Simulation summary

Compound	Symmetry	Case	Method	Remark	Result
monoclinic HfO2	-	C_O-S_O, charge +4, at a 3-fold site of O, C1 symmetry, local vibrational mode: the 3rd highest of 3	HSE06 at r2SCAN's lattice	its lab check passed, but had no case like this; may lie within the host's longitudinal optical band	harmonic vibrational frequency 866 cm-1
alpha-quartz SiO2	-	Au_i defect, net spin 0 μB at charge +1 and 1 μB at charge 0	HSE	one charge is never the lowest (negative U); such values missed their lab check	PL FWHM (0 K, hole capture, initial charge 0) 0.55 eV
Cu	Fm-3m	Al-Si complex formed by replacing two Cu atoms with one Al and one Si, 108-site supercell, 2.70 Å apart, on lattice sites 2.53 Å apart, sharing 4 host neighbours	r²SCAN	-	excess relaxation volume of the pair over the two separated defects combined 0.2 Å^3; maximum displacement d_max of the host atoms 0.05 Å; net Bader charge of aluminum 1.78 e; shortest Al-Cu interatomic distance 2.50 Å; Al off-site displacement 0.08 Å; net Bader charge of silicon -0.05 e
InGaZnO4	P2/m	Cr_Ga defect, Ga and Zn ordered in rows, charge 0, spin 3/2, about Cs symmetry, nucleus: O with 1 Ga at 1.86 Å, 1 Cr at 1.94 Å and 1 Zn at 2.01 Å, 1.94 Å from the atom with the most spin, mean of 2 alike	HSE	-	integrated p spin density inside the atomic PAW sphere 0.009 electrons
gaseous Ir(MeCp)(C2H4)2⁺	-	doublet, cation of: bis(ethylene)(methylcyclopentadienyl)iridium	ωB97X-D3(BJ)	-	charge on the Ir atom from Hirshfeld population analysis (HPA) 0.29 e; Hirshfeld charge q(MeCp) 0.42 e; least positive Hirshfeld charge on one ethylene ligand 0.13 e; most positive Hirshfeld charge on one ethylene ligand 0.15 e; Hirshfeld spin population ρ_spin(Ir) 0.49; Hirshfeld spin population of the methylcyclopentadienyl group 0.26
the reaction CF2* → CF* + F* on Ru(0001) precovered with 3.9 C per nm²	-	1.02 nm² cell	optB88-vdW//rev-vdW-DF2	not checked against measurements; the search may have missed a lower arrangement of the layer	reaction energy E_rxn, non-interacting separate adsorbates -0.60 eV
amorphous In-Ga-Zn-O (In:Ga:Zn = 4:2:3)	-	O atom (bonded to 1 In, 2 Ga and 1 Zn; 2.79 Å from the defect) at an O vacancy holding one H (charge +1; as H on metal; the missing O was bonded to 1 In, 1 Ga and 2 Zn; nearest metals Zn at 1.8 Å, Zn at 2.1 Å, In at 2.5 Å, Ga at 2.9 Å and Zn at 3.4 Å)	r²SCAN	not checked against measurements; a learned potential made the glass; without the cell's charged background, about 0.2 eV higher per unit of positive charge; with the core hole its sign may differ	initial-state contribution to the O 1s binding energy shift from the average over O atoms in the defect-free film 1.20 eV; initial-state contribution to the O 1s binding energy shift, referenced to the same atom with no defect present 0.24 eV
gas-phase dissociative attachment (e + CoF(CO)3 → CO + CoF(CO)2⁻)	-	-	PBE0-D3(BJ)//ωB97X-D3(BJ)	not checked against measurements; a ground state's spin is unsure	0 K thermochemical threshold energy -0.69 eV
clean Mo(110)	-	N atom (bonded to N, and to 3 Mo of the surface; one of 2 alike) of intact adsorbed N2, coverage 0.89 per nm²	RPBE ΔSCF on r2SCAN+rVV10 geometries	-	N 1s binding energy (referenced to the Fermi level, calibrated to one measured line) 398.41 eV
wurtzite ZnO	P63mc	Al on Zn's site next to a vacancy of Zn, charge 0, spin 1/2, about C1 symmetry, nucleus: Zn with 4 O at 1.94 to 2.00 Å, 2.0 Å from the atom with the most spin	HSE	the isotropic part lacks core polarization	⁶⁷Zn isotropic hyperfine interaction A_iso -18.6 MHz; axial hyperfine parameter b(⁶⁷Zn) (where A∥ = a + 2b) -1.73 MHz
W(110) with its terrace covered by 3.5 F per nm²	-	etch step *WO + *F → WOF(g) (the W is an adatom, and takes F from the terrace), 1.13 nm² cell	r2SCAN+rVV10	not checked against measurements; a higher saddle may lie on the way; the saddle may be that of another motion	Ea 0.46 eV; reverse barrier from the adsorbed products 1.27 eV
the reaction Rh(cod)(Cp)* → Rh(cod)* + (Cp)* on Rh(111) precovered with 5.1 H per nm²	-	1.57 nm² cell, cod: 1,5-cyclooctadiene	harmonic transition-state theory on rev-vdW-DF2	this method missed its lab check on clean surfaces' barriers; the path may rise further; any barrier to entering the layer is left out; only an estimate, as no saddle converged; may be too fast, as any rise to the separated fragments isn't counted	log10 of the reactive sticking coefficient at 300 °C, neglecting site blocking by the layer 0.0